DFT results

With ωB97M-V//ωB97X-D3(BJ), we obtain for TeCl(NiPr2) → TeCl + NiPr2 (gas phase) (remark: not checked against measurements) a BDE(0 K) of 1.96 eV.
Calculations on the reaction HfCp2(NH)* → HfCp(NH)* + (Cp)* on Hf/N-terminated HfN(100) with optB88-vdW//rev-vdW-DF2 (remark: the same calculation in rev-vdW-DF2 missed its lab check; an adsorbate's ring lies on the surface, and has nearly left its metal) yield an E_TS − E_IS, with the adsorbed reactant as initial state of 0.17 eV.
With r2SCAN, we obtain for a C-for-O substitution adjacent to a Be-for-Ga substitution in β-gallia (charge +1, at a 4-fold site of Ga, 4-fold site of Ga and a 3-fold site of O, C1 symmetry, local vibrational mode: the highest of 3, mainly a stretch of O-C) (remark: its lab check passed, but had no case like this) a Δω_harm (¹²C→¹³C at defect C) of -32.6 cm^-1 and a ¹⁶O → ¹⁸O isotope shift of the harmonic frequency for an O atom 1.27 Å from the defect C atom of -31.8 cm^-1.
With rev-vdW-DF2, we obtain for an ordered monolayer of the carboxylic acid C7H6O2 (R-COOH → RCOO* + ½ H2, R = phenyl) on clean Cu(110) single-crystal surface (molecules packed at 3.72 per nm², 1 to a cell) (remark: this kind of calculation missed its lab check; such changes were mostly too negative; a thicker slab binds a little more weakly) a Φ_coated − Φ_uncoated of -0.50 eV.
Calculations on a knocked-on sulfur atom in WS2 (tungsten disulphide) (2H phase, CN = 3 (W), 150-atom supercell, T = 0 K, r2SCAN+rVV10 lattice parameters, v₀ ∥ [-1 0.24 0.76 0.03], 38° from a bond axis, miss distance 0.9 Å to the S atom 3.0 Å ahead, single MD trajectory, 20.6 eV PKA) with r²SCAN molecular dynamics yield a PE at 4.07 fs, referenced to the perfect lattice of 1.59 eV, a PE at 5.13 fs, referenced to the perfect lattice of 2.58 eV, a PE at 8.5 fs, referenced to the perfect lattice of 6.78 eV, a PE at 12.44 fs, referenced to the perfect lattice of 9.86 eV, a PE at 18.28 fs, referenced to the perfect lattice of 8.58 eV and a PE at 27.07 fs, referenced to the perfect lattice of 7.90 eV.
With r2SCAN, we obtain for interstitial O in amorphous InGaZnO4 of low density (4.75 g/cm³) (remark: a learned potential made the glass; not checked against measurements, and a related check on crystals missed) a spread (1σ) of the 0/-2 defect transition level over sites of 0.18 eV.
With HSE06, we obtain for the H interstitial adjacent to a Si-for-Hf substitution in ordered Hf0.5Zr0.5O2 [Pc, monoclinic] (polar orthorhombic phase, Hf and Zr in alternate (001) planes, charge 0, spin 1/2, about C1 symmetry, nucleus: Si with 3 O at 1.64 to 1.66 Å, part of the defect and with the most spin) (remark: this charge is never the stable one; the isotropic part lacks core polarization) a ²⁹Si Fermi contact term of -1087 MHz and an anisotropic ²⁹Si hyperfine constant b (A∥ = a + 2b) of -56.5 MHz.
With r2SCAN, we obtain for Mg grain boundary diffusion along the Σ9 (221)[1-10] symmetric tilt boundary in fcc Al (remark: this method missed its lab check; may depend on the cell's width) a Mg_Al–V_Al pair migration barrier along [1-10] of 0.73 eV.
With r2SCAN, we obtain for an O atom (bonded to 4 In; 3.18 Å from the defect) at an O vacancy (charge +2; the missing O was bonded to 1 In and 2 Zn; nearest metals In at 2.2 Å, Zn at 2.3 Å, Zn at 2.5 Å, In at 3.2 Å and In at 3.7 Å) in amorphous oxide of In and Zn in the atomic ratio 5:1 (remark: such values missed their lab check; a learned potential made the glass) a C_Q(¹⁷O) of -2.15 MHz and a quadrupolar asymmetry parameter η_Q of 0.47.
Calculations on 2H-MoS2 (space group P63/mmc) with Re replacing 3.12% of the Mo atoms (5.8×10²⁰ cm⁻³) (layered bulk, neutral dopants in a periodic supercell, undoped r2SCAN+rVV10 lattice parameters, without SOC) with LAK on r²SCAN+rVV10 geometries (remark: not checked against measurements) yield a doping-induced valence band edge shift (aligned at the host cores) of -0.027 eV, a fraction of spectral weight preserved at the valence band edge of 99 %, a Re share of the VB edge of 1.7 %, a minority-spin VBM minus majority-spin VBM of 0.035 eV, a doping-induced conduction band edge shift (aligned at the host cores) of -0.031 eV and a Bloch spectral weight of the CB edge of 93 %.
With r²SCAN+rVV10, we obtain for a gain peak (mostly the scissor of NH2 bonded to Si) in the infrared difference spectrum (after less before, reacting groups only, field normal to the surface, 20 cm-1 line width) of the step N-H* + SiMe3(NMe2) → N-SiMe3* + HNMe2 on amorphous Si3N4 surface carrying 4.3 × 10¹⁴ NH2/cm² and 4.3 × 10¹⁴ NH/cm² (cell area 1.2 nm²) (remark: such values missed their lab check in r2SCAN+rVV10; one small patch, and a learned potential made the glass; the product may have lower forms) a wave number (harmonic) of 1558 cm^-1.
Calculations on the dissociation of adsorbed N2O into adsorbed NO and N on CH2CHCH2-precovered Rh(111) (3.0 CH2CHCH2 per nm²) (surface cell area 1.01 nm²) with harmonic transition-state theory on RPBE//rev-vdW-DF2 (remark: the reactant is unbound in this method, so this means little) yield a log10 of the forward rate coefficient in s⁻¹ at 200 °C of 8.8, a log10 of the forward rate coefficient in s⁻¹ at 300 °C of 9.4 and a log10 of the forward rate coefficient in s⁻¹ at 400 °C of 9.9.
With PBEsol on rescaled r²SCAN geometries, we obtain for S trapped at a vacancy of Mo in Mo2C [Pbcn] (S next to 4 Mo and 2 C, host C displaced off the lattice sites, including the vacancy's formation, S taken from H2S with release of H2, removed Mo referred to the pure element) (remark: not checked against measurements) a dissolution energy neglecting zero-point vibrations of 2.81 eV and an impurity solution energy after r2SCAN zero-point correction of 2.72 eV.
With harmonic transition-state theory on r²SCAN+rVV10//rev-vdW-DF2, we obtain for the reaction Ni(acac)* → Ni* + acac* on Ni/Si-terminated NiSi(111) (acac: acetylacetonate) (remark: the same calculation in rev-vdW-DF2 missed its lab check on barriers; no saddle was found on the path) a log10 of the forward rate coefficient in s⁻¹ at 200 °C of 11.5, a log10 of the forward rate coefficient in s⁻¹ at 300 °C of 11.9, a log10 of the forward rate coefficient in s⁻¹ at 400 °C of 12.2 and a log10 of the reverse reaction rate per site in s⁻¹ at unit coverages and 300 °C of 9.1.
With HSE06 on r²SCAN geometries, we obtain for a Ga atom (bonded to 4 O; 3.86 Å from the defect) at interstitial H (charge -1; as a hydroxyl; nearest metals Ga at 2.5 Å, In at 2.7 Å, In at 2.8 Å, In at 3.2 Å and Ga at 3.2 Å) in a-InGaZnO (In:Ga:Zn = 1:4:1) (remark: such values missed their lab check; a learned potential made the glass; metals trap two of the electrons, and in HSE06 such forms are almost never as stable as charge +1) a ⁷¹Ga quadrupole coupling constant (C_Q) of 14.5 MHz.
Calculations on a Si dangling bond (backed by three Si) near the interface of SiO2 on Si(001) (model 3) (0.8 Å into the Si from interface 2, total charge 0, reaction: Si• + HF → Si-F + H) with LC-ωPBE + transition-state theory with a kT/h prefactor (remark: one path at one site in one model; the released atom ends up bonded, not free; the products have a lower arrangement; not checked against measurements) yield a base-10 logarithm of the reverse rate constant (s⁻¹) including zero-point energy at 125 °C of -5.4 and a base-10 logarithm of the reverse rate constant (s⁻¹) including zero-point energy at 400 °C of 2.3.
Calculations on P42/nmc-phase Hf0.5Zr0.5O2 (tetragonal) (+3% biaxial strain relative to the polar phase's (101) plane, lowest-energy orientation for this phase, one Hf16Zr16O64 SQS cell) with r²SCAN+rVV10 (remark: the tetragonal cell is distorted, and is tetragonal only on average) yield an average length of bonds to Zr of 2.146 Å and an average length of bonds to O of 2.139 Å.
With optB88-vdW//rev-vdW-DF2, we obtain for MoO2Cl2* → MoOCl2* + O* over Si-terminated tetragonal MoSi2(112) in the presence of 6.5 CH3 per nm² (surface cell area 1.24 nm²) (remark: the same calculation in rev-vdW-DF2 missed its lab check on clean surfaces' barriers; the surface itself rearranges; the layer rearranges into a higher form than its reference, and a lower one may exist; it may split as it lands; the layer has a lower arrangement that the search missed; may include a further rebuilding of the surface) an E_TS − E_IS, with the adsorbed reactant as initial state of 0.56 eV.
Calculations on the reaction Ir(EtCp)(chd)* → Ir(cyclo[CH2CHCHCHCHCH])(EtCp)* + H* on Ir(100) (chd: 1,3-cyclohexadiene) with harmonic transition-state theory on rev-vdW-DF2 (remark: this method missed its lab check on barriers) yield a log₁₀ of the surface reaction probability per collision from the gas phase at 300 °C of 0.0.
Calculations on the O atom (of those within 4 Å) whose 1s level changes most at an O vacancy (charge +2) in amorphous In-Zn oxide (In:Zn = 1:2) with r²SCAN ΔSCF (remark: not checked against measurements; a learned potential made the glass; without the cell's charged background, about 0.2 eV higher per unit of positive charge; some sites aren't minima in HSE06; some sites include a lasting rearrangement of the glass) yield a mean O 1s binding energy of the 5 sites bound to 4 Zn minus that of all O atoms in the defect-free film of 0.54 eV.
Calculations on an O atom (of a hydroxyl; neighbours Zn at 1.99 Å (which has 5 O), In at 2.25 Å (6 O), In at 2.33 Å (5 O); H at 0.988 Å; 0.99 Å from the defect) at interstitial H (charge +1; as a hydroxyl; nearest metals Zn at 2.5 Å, In at 2.8 Å, In at 2.9 Å, In at 2.9 Å and In at 3.0 Å) in a-InGaZnO (In:Ga:Zn = 10:1:1) with r2SCAN (remark: such values missed their lab check; a learned potential made the glass) yield a C_Q(¹⁷O) of -5.94 MHz and a quadrupolar asymmetry parameter η_Q of 0.10.
With HSE06, we obtain for Si on C's site next to Ti on Si's site in 4H-SiC [P63mc] (in its lowest form at each charge) (remark: not checked against measurements) a change in charged-state formation energy at E_F = VBM, q = +1, hydrostatic ΔV/V = -1.5% of 390 meV, a change in charged-state formation energy at E_F = VBM, q = +1, hydrostatic ΔV/V = +1.5% of -381 meV, a ΔE_form (-2% biaxial strain, (001) plane, q = +1, E_F at VBM) of 1473 meV, a ΔE_form (+2% biaxial strain, (001) plane, q = +1, E_F at VBM) of -1225 meV, a change in defect formation energy at -1% strain under uniaxial stress along [100] for charge state +1, most favorable orientation, Fermi level at the VBM of 333 meV and a change in defect formation energy at +1% strain under uniaxial stress along [100] for charge state +1, most favorable orientation, Fermi level at the VBM of -234 meV.
With HSE06, we obtain for S on Si's site next to Se on Si's site in diamond cubic Si [Fd-3m] (charge +1, spin 1/2, about C3v symmetry, nucleus: S with 3 Si at 2.29 Å, part of the defect, 2.29 Å from the atom with the most spin) (remark: probably depends on the cell's size; sensitive to the k-mesh; the isotropic part lacks core polarization) a ³³S Fermi contact hyperfine coupling of 117 MHz and an anisotropic ³³S hyperfine parameter b (A∥ = a + 2b) of 0.98 MHz.
Calculations on the aqueous acid hydrolysis with H3O⁺ of the Ge–O bond of GeF3–OSi(OH)3 (cluster model of Ge silicate) (3 extra explicit H2O, [etchant] = 1 M, associative pathway) with LC-ωPBE-D3(BJ)/SMD//B3LYP-D4 (remark: this method missed its lab check; the change with temperature is unreliable) yield a log10(k_Eyring/s⁻¹) per bond at 80 °C with 1 mol/L etchant of 5.4 and a log10(k_Eyring/s⁻¹) per bond at 160 °C with 1 mol/L etchant of 4.8.
With PBEsol ΔSCF on r²SCAN geometries, we obtain for a Si-for-Zr substitution adjacent to an Al-for-Zr substitution in monoclinic zirconium oxide (charge -1, atom: Si with 4 O at 1.65 to 1.67 Å, part of the defect) (remark: such values missed their lab check; the frozen core may make Si's shifts 10 to 20% too large) a Si 2p XPS chemical shift vs. Si on the Zr site (q = 0) of -0.60 eV.
Calculations on Ru(tmm)(CO) adsorbed on Al/Ru-terminated RuAl(110) (tmm: trimethylenemethane) with r²SCAN+rVV10//rev-vdW-DF2 (remark: the same calculation in rev-vdW-DF2 missed its lab check; the slab's lower magnetic state isn't used) yield a ΔE_form (ref. Ru(s), CH4(g), H2O(g), H2(g)) of 4.97 eV.
With r2SCAN, we obtain for a Ga atom (bonded to 4 O; to 5 O without the defect; 3.02 Å from the defect) at interstitial H (charge -1; as H on metal; nearest metals Ga at 1.6 Å, Ga at 1.6 Å, Ga at 2.9 Å, Ga at 3.0 Å and Ga at 3.3 Å) in amorphous oxide of Ga and Zn in the atomic ratio 5:1 (remark: not checked against measurements; a learned potential made the glass; usually not the lowest form at this charge; without the cell's charged background, about 0.2 eV higher per unit of positive charge; with the core hole its sign may differ) an initial-state Ga 1s core-level shift (CLS) from the mean Ga binding energy in the defect-free film of -0.46 eV and a Ga 1s BE shift (initial state only, same atom, defective minus pristine) of -0.40 eV.
With PBEsol on HSE06 geometries, we obtain for the Li interstitial adjacent to a Si-for-Hf substitution in monoclinic hafnium dioxide [P2_1/c, monoclinic] (charge 0, spin 1/2, about C1 symmetry, nucleus: Li with 5 O at 1.90 to 2.21 Å, 1 Si at 2.36 Å and 4 Hf at 2.63 to 2.80 Å, part of the defect, 2.36 Å from the atom with the most spin) (remark: this charge is never the stable one) a ⁷Li isotropic hyperfine coupling constant of 23.6 MHz, a ⁷Li dipolar hyperfine coupling T (A∥ = a_iso + 2T) of 5.08 MHz, a ⁷Li quadrupolar coupling constant C_Q of -0.10 MHz and a net spin within the atom's Voronoi cell of 0.112 electrons.
With r²SCAN+rVV10, we obtain for layered hexagonal (held flat) Al0.75Sc0.25N with Mg on 4.17% of the cation sites and Zr on 4.17% of the cation sites (stress-free, one quasi-random Al32Sc12Zr2Mg2N48 cell) an average Bader charge of Al of 2.51 e, an average Bader charge of Zr of 2.32 e, an average Bader charge of Sc of 1.88 e, an average Bader charge of Mg of 1.70 e and an average Bader charge of N of -2.31 e.
With r²SCAN+rVV10, we obtain for the reaction Pb (adatom) + Ge (top layer) → Pb (top layer) + Ge (adatom) (an adatom's exchange into the top layer) on 2×1-reconstructed clean Ge(001) (2.56 nm² surface cell) (remark: not checked against measurements) a barrier height of 1.18 eV and a reverse barrier of 0.95 eV.
With RPBE//rev-vdW-DF2, we obtain for the dissociation of adsorbed MoOCl4 into adsorbed MoOCl3 and Cl on CH3-precovered Mo(321) (7.2 CH3 per nm²) (surface cell area 1.11 nm²) (remark: the layer rearranges into a higher form than its reference, and a lower one may exist; the saddle has no imaginary mode on a rigid slab; the search may have missed a lower arrangement of the layer; the reactant is unbound in this method, so this means little) an E_TS − E_IS, with the adsorbed reactant as initial state of 0.33 eV.
With PBEsol with a finer k-mesh on r²SCAN+rVV10 geometries, we obtain for an MFM capacitor at V = 0 (film: Pca21 ZrO2 (001), both electrodes: Cu (111)) (single-domain slab with 8 cation planes, fcc copper strained to fit it, atomically abrupt interfaces, polarization measured from the cubic fluorite structure) (remark: the same calculation in r2SCAN+rVV10 missed its lab check; includes any change in the interface's bonding) a Δφ_Bn on switching P from pointing toward the electrode to pointing away from it of -0.67 eV.